First-principles data

N_O point defect close to the interface of amorphous Al2O3 on amorphous InGa3Zn2O8 (1.8 Å from interface 1 in a-Al2O3, coordinated by 2 Al and 1 Ga) was studied in HSE06 hybrid DFT (remark: one site in one model; this method missed its lab check), where its isotropic N-14 hyperfine coupling of the atom with the most spin (charge state +2) equals 35.2 MHz.

The etch step (*Si)2(*SiH)Si(OH) + HBr(g) → (*Si)2(*SiH)SiBr + H2O(g) (HBr replacing OH) on half-OH, half-H terminated Si(100)-(2×1) surface (one of each per dimer, every OH on the same side of the row) (1.18 nm^2 surface supercell) was studied in rev-vdW-DF2//r²SCAN+rVV10 (remark: not checked against measurements; the surface is metastable, as it has a lower form), where its reaction energy (from the separated reactants to the separated products) equals -0.30 eV, its reaction energy (from the separated reactants to the adsorbed products, before desorption) equals -0.63 eV and its desorption energy of the gaseous product equals 0.34 eV.

Within harmonic transition-state theory on optB88-vdW//rev-vdW-DF2, the surface reaction CCHCC(O)CH2CH2CC_ads → CH2C(O)CCHC_ads + CH2CC_ads over Ir(100) (remark: the same calculation in rev-vdW-DF2 missed its lab check on barriers) is found to have a log10 of the forward rate constant in s⁻¹ (200 °C) of 1.1, a log10 of the forward rate constant in s⁻¹ (300 °C) of 3.4, a log10 of the forward rate constant in s⁻¹ (400 °C) of 5.0 and a log10 of the backward rate constant in s⁻¹ (300 °C, per site at unit coverages) of 1.2.

Randomly distributed Ga_Cu substitutional defects in Cu (copper) in Fm-3m, #225 (12.0 defects per 100 lattice sites) was studied in r²SCAN on PBEsol geometries, where its rough share of the projected density of states at the Fermi level (on Cu) equals 88 % and its rough share of the projected density of states at the Fermi level (on Ga) equals 12 %.

Within PBEsol on rescaled r²SCAN geometries, a freestanding (110) thin film (t = 1.19 nm) of ScAl in Pm-3m, #221 (thickness of 5 atomic planes) is found to have a density of states at the Fermi level of 0.585 states/(eV atom).

Within HISS + transition-state theory with a kT/h prefactor, an O vacancy near the interface of HfO2 on GaN(0001) (0.8 Å into the amorphous HfO2 from interface 1, the Ga face, (0001), of GaN against HfO2, total charge +1, reaction: H in the O vacancy → the vacancy + H on a nearby anion) (remark: one path at one site in one model; not checked against measurements) is found to have a log10 of the zero-point-corrected forward rate per second (at 125 °C) of -14.9 and a log10 of the zero-point-corrected forward rate per second (at 400 °C) of -3.3.

A Ga atom (neighbours O at 1.80, 1.83 and 1.90 Å; H at 1.67 Å; nearest metal Ga at 3.15 Å; 1.67 Å from the defect) at an O vacancy holding one H (charge 0; as H on metal; the missing O was bonded to 2 Ga and 1 Zn; nearest metals Ga at 2.0 Å, Zn at 2.0 Å, Ga at 2.1 Å, Ga at 3.4 Å and Zn at 3.9 Å) in non-crystalline In–Ga–Zn oxide with [In]:[Ga]:[Zn] = 1:3:2 was studied in r2SCAN meta-GGA (remark: not checked against measurements; a learned potential made the glass; this method's Ga and In couplings were 30 to 70% too small in two measured radicals; the isotropic part lacks core polarization; this form is never the stable one in HSE06), where its isotropic ⁶⁹Ga hyperfine coupling equals 144 MHz, its principal ⁶⁹Ga hyperfine value (smallest in size) equals 136 MHz, its principal ⁶⁹Ga hyperfine value (middle in size) equals 136 MHz and its principal ⁶⁹Ga hyperfine value (largest in size) equals 159 MHz.

Within HSE06 hybrid DFT, Y_{Ge} in α-quartz germanium dioxide in P3121, #152 (charge +2, spin 3/2, about C1 symmetry, nucleus: Ge with 4 O at 1.74 to 1.79 Å, 1.79 Å from the atom with the most spin) (remark: a lower, rearranged state exists; a state with opposed spins is lower; the ground state is unsure) is found to have a net spin on the atom (in its Voronoi cell) of -0.008 electrons, a net s spin on the atom (in its PAW sphere) of -0.008 electrons, a net p spin on the atom (in its PAW sphere) of -0.015 electrons and a net d spin on the atom (in its PAW sphere) of 0.007 electrons.